Task: estimate the DFT-LDA result for CoCu [Pm-3m].
Answer: net magnetization 0.7 Bohr magnetons per atom